Calculated properties

[DFT-r2SCAN] GaPt6Cr (space group P4/mmm), Mn replacing Ga (Mn_Ga), 1-in-4 replacement: substitutional energy = -0.3 eV
[DFT-HSE06] MgZn2P2, (11-20) film, about 8 Å thick (on the ordered crystal's own axes), with Cd for the outermost Zn: VBM depth below vacuum = 4.6 eV
[DFT-HSE06] IrBa6O2(010) slab (space group C2/m), 4.4 Å thin film: DOS near EF (about ±0.2 eV) = 0.596 states/eV per atom
[r2SCAN+D3(BJ)] Sn4HfS6Se4 (space group P3m1): cell length a = 3.712 Å, cell parameter along the c axis = 30.23 Å
[DFT-HSE06] ordered BiSbS1.5Se1.5, sheet (remark: doubtful): conduction band minimum below the vacuum level = 4.4 eV
[EAM (force field)] TaTi8 (space group I4/mmm) (remark: without LO-TO splitting): top zone-centre optical mode = 244 cm-1
[DFT (LDA)] Ca3SeC3 (space group P-6m2), (11-20) surface, 10.1 Å film (remark: doubtful: it includes the strain energy of another functional's geometry): surface formation energy = 1.0 J/m2
[v2-sregTM] AlB2-type TaB2(10-11) slab, 12.4 Å thin film: DOS near EF (about ±0.2 eV) = 0.229 states/eV per atom